At the r²SCAN+rVV10 shifted to the HSE06 gap level, the cesium indium iodide Cs2InI5 (space group I4mm) shows an ordinary-ray index of refraction at a wavelength of 589 nm of 2.09 and a refractive index for 589 nm light polarised parallel to the c-axis of 1.95.

According to r²SCAN+rVV10 shifted to the HSE06 gap, NiPSe3 (space group C2/m) has a n(589 nm, E ⊥ ab) of 2.74, an index of refraction for b-polarized light (589 nm) of 3.67 and a refractive index na at 589 nm of 3.78.

At the r²SCAN+rVV10 shifted to the HSE06 gap level, the lithium thallium neptunium chloride LiTlNpCl6 (space group P-31c) shows an ordinary-ray index of refraction at a wavelength of 589 nm of 1.85 and a refractive index for 589 nm light polarised parallel to the c-axis of 1.86.

According to r²SCAN shifted to the HSE06 gap, NaBrF2 (space group P63/mmc) has an ordinary-ray index of refraction at a wavelength of 589 nm of 1.45 and a refractive index for 589 nm light polarised parallel to the c-axis of 1.91.

According to r²SCAN+rVV10 shifted to the HSE06 gap, the cesium copper uranium selenide CsCuUSe3 (space group Cmcm) has a refractive index na at 589 nm of 2.69, an index of refraction for b-polarized light (589 nm) of 2.30 and a refractive index for 589 nm light polarised parallel to the c-axis of 2.90.

According to r²SCAN shifted to the HSE06 gap, the barium palladium titanium oxide Ba4PdTi2O10 (space group Cmce) has a refractive index na at 589 nm of 2.15, an index of refraction for b-polarized light (589 nm) of 2.26 and a refractive index for 589 nm light polarised parallel to the c-axis of 2.22.

According to r²SCAN+rVV10 shifted to the HSE06 gap, Cs5Cu3I2Cl6 (space group Cmcm) has a refractive index na at 589 nm of 1.82, an index of refraction for b-polarized light (589 nm) of 1.85 and a refractive index for 589 nm light polarised parallel to the c-axis of 1.85.

At the r²SCAN+rVV10 shifted to the HSE06 gap level, the rubidium silver lanthanum chloride RbAgLaCl5 (space group C2/c) shows a n(589 nm) at 31° from c of 1.71, a refractive index at 589 nm in a direction 49° from the a axis of 1.75 and an index of refraction for b-polarized light (589 nm) of 1.76.